First-principles data

Compound	Space group	Method	Highest mode slope [cm-1/GPa]	Highest mode Gruneisen parameter	Least Gruneisen parameter of modes from 50 cm-1	Bulk modulus [GPa]
Rh3Te2	Cmcm, no. 63	r²SCAN	3.3	2.45	1.7	159
tribarium tungstate	C2/m, no. 12	r²SCAN	6.3	0.80	-0.1	100
Sr2In2O5	C2/m, no. 12	r²SCAN	6.8	1.47	0.14	124
BaMgGe	P4/nmm	r²SCAN	4.8	0.64	0.64	35
LiSrP	P63/mmc	r²SCAN	11.5	1.33	-0.08	47
Eu4As2O	I4/mmm, no. 139	r2SCAN+rVV10	12.7	2.04	-0.3	59
LaCoC2	Cc, no. 9	r²SCAN	3.2	0.37	0.37	156
double perovskite La2NiRuO6	-	r2SCAN+U	6.0	1.48	-1.25	164